We ran r2SCAN+rVV10 on a-Al0.68Mg0.23B0.09O1.206N0.119 (remark: a learned potential made the glass) and found that its mass per unit volume is 2.960 g cm⁻³, its modulus of elasticity is 138.241 GPa, its average cation coordination is 4.340, its average bond length is 1.835 angstrom and its formation energy per atom is -2.912 eV/atom.